Crystal	Space group	System	Method	Remark	Surface energy per unit area [J m⁻²]	expt.
Pd2LiBi(110) slab	Fm-3m, #225	9.1 Å thick film	DFT-PBEsol	-	0.68	-
Cu2InAlO4	P-3m1	(10-10) surface, 13.3 Å film	DFT (r2SCAN)	-	0.52	-
PtGa(001) slab	P213, #198	7.5 Å thick film	PET-MAD-S 1.6 (machine-learned potential)	-	1.18	-
ZnSiN2	P3m1	(11-20) surface, 4.6 Å film	PET-MAD-S 1.6+D3(BJ) (machine-learned potential)	-	1.75	-
MoP2(100) slab	C2/m, #12	11.1 Å thick film	DFT-PBE	doubtful: it includes the strain energy of another functional's geometry	1.46	-
rock-salt HfN	Fm-3m	(110) surface, 9.6 Å film	DFT-PBEsol	-	2.98	-
TaC(10-10) slab	P63mc, #186	14.7 Å thick film	DFT-PBE	doubtful: it includes the strain energy of another functional's geometry	2.14	TaC (phase not stated): mean surface energy = 1.29 J/m² (1373 K)
B32 LiZn(111) slab	-	7.0 Å thick film	DFT-PBE	doubtful: it includes the strain energy of another functional's geometry	0.87	-